{"formula": "C₁₂H₁₄N₄O₆", "sg": "P1̄", "xc": "r²SCAN+rVV10 shifted to the HSE06 gap", "static index of refraction (electronic only)": 1.70, "optical permittivity ε_opt": 2.88, "589 nm refractive index": 1.73, "long-wavelength birefringence": 0.250, "Δn at 589 nm": 0.281, "Abbe number (νd)": 25}
{"formula": "CoGeF₆", "sg": "R3̄", "xc": "r²SCAN+U shifted to the HSE06 gap", "static index of refraction (electronic only)": 1.48, "optical permittivity ε_opt": 2.19, "589 nm refractive index": 1.49, "long-wavelength birefringence": 0.002, "Δn at 589 nm": 0.001, "Abbe number (νd)": 80}
{"formula": "NaLiS", "sg": "P4/nmm", "xc": "r²SCAN shifted to the HSE06 gap", "static index of refraction (electronic only)": 1.94, "optical permittivity ε_opt": 3.75, "589 nm refractive index": 2.00, "long-wavelength birefringence": 0.018, "Δn at 589 nm": 0.021, "Abbe number (νd)": 22}
{"formula": "HfMo₂O₈", "sg": "P3̄m1", "xc": "r²SCAN+rVV10 shifted to the HSE06 gap", "static index of refraction (electronic only)": 2.02, "optical permittivity ε_opt": 4.08, "589 nm refractive index": 2.07, "long-wavelength birefringence": 0.044, "Δn at 589 nm": 0.046, "Abbe number (νd)": 26}
{"formula": "Sr₆N₃Br₂F", "sg": "P3̄m1", "xc": "r²SCAN shifted to the HSE06 gap", "static index of refraction (electronic only)": 2.10, "optical permittivity ε_opt": 4.41, "589 nm refractive index": 2.23, "long-wavelength birefringence": 0.028, "Δn at 589 nm": 0.024, "Abbe number (νd)": 9.1}
{"formula": "LaGeSe₃", "sg": "P2₁/c", "xc": "r²SCAN+rVV10 shifted to the HSE06 gap", "static index of refraction (electronic only)": 2.76, "optical permittivity ε_opt": 7.62, "589 nm refractive index": 3.02, "long-wavelength birefringence": 0.040, "Δn at 589 nm": 0.075, "E_onset (direct absorption, α = 1/μm) [eV]": 2.59}
{"formula": "FrUI₆", "sg": "C2", "xc": "r²SCAN+U shifted to the HSE06 gap", "static index of refraction (electronic only)": 2.01, "optical permittivity ε_opt": 4.05, "589 nm refractive index": 2.13, "long-wavelength birefringence": 0.014, "Δn at 589 nm": 0.506, "E_onset (direct absorption, α = 1/μm) [eV]": 1.78}
{"formula": "Ca₂YPaSb₄", "sg": "P2/m", "xc": "r²SCAN shifted to the HSE06 gap + spin-orbit coupling", "static index of refraction (electronic only)": 4.12, "optical permittivity ε_opt": 16.9, "589 nm refractive index": 3.26, "long-wavelength birefringence": 0.353, "Δn at 589 nm": 0.231, "E_onset (direct absorption, α = 1/μm) [eV]": 0.58}
{"formula": "Ba₄Bi₂O", "sg": "P2₁/m", "xc": "r²SCAN shifted to the HSE06 gap + spin-orbit coupling", "static index of refraction (electronic only)": 3.18, "optical permittivity ε_opt": 10.1, "589 nm refractive index": 3.33, "long-wavelength birefringence": 0.130, "Δn at 589 nm": 0.113, "E_onset (direct absorption, α = 1/μm) [eV]": 0.86}
{"formula": "Ca₃MgTe₄", "sg": "Cmmm", "xc": "r²SCAN shifted to the HSE06 gap + spin-orbit coupling", "static index of refraction (electronic only)": 2.50, "optical permittivity ε_opt": 6.26, "589 nm refractive index": 2.70, "long-wavelength birefringence": 0.006, "Δn at 589 nm": 0.015, "E_onset (direct absorption, α = 1/μm) [eV]": 2.69}
{"formula": "brannerite UTi₂O₆", "xc": "r²SCAN+U shifted to the HSE06 gap", "static index of refraction (electronic only)": 2.21, "optical permittivity ε_opt": 4.88, "589 nm refractive index": 2.30, "long-wavelength birefringence": 0.041, "Δn at 589 nm": 0.065, "E_onset (direct absorption, α = 1/μm) [eV]": 2.54}
{"formula": "KGdF4", "sg": "Pnma", "xc": "r²SCAN shifted to the HSE06 gap", "static index of refraction (electronic only)": 1.49, "optical permittivity ε_opt": 2.23, "589 nm refractive index": 1.50, "long-wavelength birefringence": 0.009, "Δn at 589 nm": 0.009, "Abbe number (νd)": 120}
{"formula": "Sr₃LuFeO₆", "sg": "R3̄c", "xc": "r²SCAN+U shifted to the HSE06 gap", "static index of refraction (electronic only)": 1.96, "optical permittivity ε_opt": 3.86, "589 nm refractive index": 2.01, "long-wavelength birefringence": 0.088, "Δn at 589 nm": 0.103, "Abbe number (νd)": 26}
{"formula": "ilmenite-type NiMnO3", "sg": "R-3", "xc": "r²SCAN+U shifted to the HSE06 gap", "static index of refraction (electronic only)": 2.51, "optical permittivity ε_opt": 6.32, "589 nm refractive index": 2.68, "long-wavelength birefringence": 0.052, "Δn at 589 nm": 0.063, "Abbe number (νd)": 11}
{"formula": "Cs2Fe(SO4)2·2H2O", "sg": "P-1", "xc": "r²SCAN+U shifted to the HSE06 gap", "static index of refraction (electronic only)": 1.59, "optical permittivity ε_opt": 2.53, "589 nm refractive index": 1.60, "long-wavelength birefringence": 0.025, "Δn at 589 nm": 0.027, "Abbe number (νd)": 67}
{"formula": "Rb2Sn(PO4)2", "sg": "P-3", "xc": "r²SCAN shifted to the HSE06 gap", "static index of refraction (electronic only)": 1.58, "optical permittivity ε_opt": 2.49, "589 nm refractive index": 1.59, "long-wavelength birefringence": 0.009, "Δn at 589 nm": 0.010, "Abbe number (νd)": 67}
{"formula": "Ba9As4S15", "sg": "R3m", "xc": "r²SCAN+rVV10 shifted to the HSE06 gap", "static index of refraction (electronic only)": 2.24, "optical permittivity ε_opt": 5.04, "589 nm refractive index": 2.37, "long-wavelength birefringence": 0.083, "Δn at 589 nm": 0.077, "Abbe number (νd)": 11}
{"formula": "Ba₂CaB₆O₁₂", "sg": "R3̄c", "xc": "r²SCAN shifted to the HSE06 gap", "static index of refraction (electronic only)": 1.65, "optical permittivity ε_opt": 2.71, "589 nm refractive index": 1.66, "long-wavelength birefringence": 0.082, "Δn at 589 nm": 0.085, "Abbe number (νd)": 69}
{"formula": "K₂ZnMnF₆", "sg": "Fm3̄m", "xc": "r²SCAN+U shifted to the HSE06 gap", "static index of refraction (electronic only)": 1.48, "optical permittivity ε_opt": 2.18, "589 nm refractive index": 1.49, "Abbe number (νd)": 79, "E_onset (direct absorption, α = 1/μm) [eV]": 5.99, "computed E_onset − Eg [eV]": 1.38}
{"formula": "NiSi(BO₃)₂", "sg": "R3̄", "xc": "r²SCAN+U shifted to the HSE06 gap", "static index of refraction (electronic only)": 1.78, "optical permittivity ε_opt": 3.17, "589 nm refractive index": 1.80, "long-wavelength birefringence": 0.067, "Δn at 589 nm": 0.068, "Abbe number (νd)": 71}
{"formula": "Ba2Sr(BO3)2", "sg": "C2/m", "xc": "r²SCAN shifted to the HSE06 gap", "static index of refraction (electronic only)": 1.75, "optical permittivity ε_opt": 3.07, "589 nm refractive index": 1.77, "long-wavelength birefringence": 0.073, "Δn at 589 nm": 0.077, "Abbe number (νd)": 55}
{"formula": "Bi₂FeHfO₆", "sg": "P2₁/c", "xc": "r²SCAN+U shifted to the HSE06 gap", "static index of refraction (electronic only)": 2.40, "optical permittivity ε_opt": 5.77, "589 nm refractive index": 2.51, "long-wavelength birefringence": 0.061, "Δn at 589 nm": 0.066, "Abbe number (νd)": 18}
{"formula": "K₂BaThS₄", "sg": "P2/m", "xc": "r²SCAN+rVV10 shifted to the HSE06 gap", "static index of refraction (electronic only)": 2.10, "optical permittivity ε_opt": 4.40, "589 nm refractive index": 2.19, "long-wavelength birefringence": 0.121, "Δn at 589 nm": 0.147, "Abbe number (νd)": 15}
{"formula": "Mg5TeSe4", "sg": "I-4m2", "xc": "r²SCAN+rVV10 shifted to the HSE06 gap", "static index of refraction (electronic only)": 2.14, "optical permittivity ε_opt": 4.57, "589 nm refractive index": 2.23, "long-wavelength birefringence": 0.008, "Δn at 589 nm": 0.011, "Abbe number (νd)": 16}